Simulation summary

wurtzite GaN (space group P63mc), Mg on Ga's site next to Zn on Ga's site, charge -1, spin 1/2, about C1 symmetry, nucleus: Ga with 4 N at 1.92 to 1.95 Å, 1.92 Å from the atom with the most spin, mean of 2 alike by r2SCAN on HSE06 geometries (remark: the isotropic part lacks core polarization; in a test radical the isotropic part was over 25% off the all-electron value) → gallium-69 contact hyperfine constant -81.7 MHz, dipolar hyperfine coupling T(⁶⁹Ga) (A∥ = A_iso + 2T) -1.97 MHz